Simulation summary

crystal & symmetry & system & theory & remark & result \\
\hline
Ca5VO6 & C2/m & +2% uniaxial strain along [010] & HSE06 & not the ground state & maximum local spin moment 2.463 Bohr magnetons; strain energy 3.160 meV per atom; uniaxial stress σ (positive in tension) 3.849 GPa \\
MnBeZn2O4 & I-42m & -2.4% uniaxial strain along [110], other dimensions held & r2SCAN & - & maximum local spin moment 4.147 Bohr magnetons; strain energy 4.755 meV per atom; uniaxial stress σ (positive in tension) -6.024 GPa \\
MgCo3Mn6O16 & P3m1 & - & r2SCAN0 & not the ground state & maximum local spin moment 2.804 Bohr magnetons \\
AgMn2GaSe4 & I-42m & on the lattice of AgCd2GaSe4 & AM05 & - & maximum local spin moment 4.325 Bohr magnetons \\
MoO2 & Fm-3m & - & PBEsol+SOC & - & maximum local spin moment 1.786 Bohr magnetons; maximum magnitude of the site-projected orbital moment 0.071 Bohr magnetons \\
Ca2VO3 & C2/m & - & HSEsol & - & maximum local spin moment 2.342 Bohr magnetons \\
GdHAt2 & P63/mmc & - & HSE06+D3(BJ) & - & maximum local spin moment 6.933 Bohr magnetons \\
Cd2MnSe3 & P6_3mc & - & LDA & not the ground state & maximum local spin moment 4.251 Bohr magnetons \\
V3GaO8 & Cm & -3.6% uniaxial strain along [010], other dimensions held & r2SCANh & - & maximum local spin moment 0.739 Bohr magnetons; strain energy 13.79 meV per atom; uniaxial stress σ (positive in tension) -11.18 GPa \\
ErOF & P4/nmm & - & PBEsol+SOC & - & maximum local spin moment 2.725 Bohr magnetons; maximum magnitude of the site-projected orbital moment 3.132 Bohr magnetons \\
CdI2-type VI2 & P-3m1 & +1.5% uniaxial strain along [1-100] & DD-RSH-CAM & - & maximum local spin moment 2.855 Bohr magnetons \\
MnGa2SO3 & P1 & - & HSE06 & not the ground state; doubtful: two programs disagree under PBEsol & maximum local spin moment 4.305 Bohr magnetons \\
HfVI6 & C2/m & -0.75% biaxial strain in the (0001) plane & HSEsol & - & maximum local spin moment 2.697 Bohr magnetons \\
PtMnSe4 & P2/m & - & r2SCAN+rVV10+SOC & not the ground state & maximum local spin moment 3.475 Bohr magnetons; maximum magnitude of the site-projected orbital moment 0.016 Bohr magnetons \\
FeWF6 & Fm-3m & - & HLE17 & - & maximum local spin moment 3.870 Bohr magnetons \\
Sr2CrO2Cl2 & I4/mmm & - & r2SCAN & not the ground state & maximum local spin moment 3.171 Bohr magnetons \\